First-principles data

Calculations on MoCl5 adsorbed on a full inhibitor layer of phenylphosphonic acid (bound by PhPO3H2 + OH* → PC6H6O3* + H2O; 3.4 per nm²) on a-SiO2 with an OH site density of 4.1 sites/nm² (1.45 nm² surface unit cell) with transition-state theory on optB88-vdW//r²SCAN+rVV10 (remark: not checked against measurements; one patch of a glass that a learned potential made; the slab has a lower form; with estimated vibrations) yield a Arrhenius activation energy of molecular desorption (400 °C) of 0.66 eV, a log10 of the rate constant of molecular desorption in s⁻¹ (250 °C) of 10.2, a log10 of the rate constant of molecular desorption in s⁻¹ (400 °C) of 11.6 and a log10 of the rate constant of molecular desorption in s⁻¹ (550 °C) of 12.5.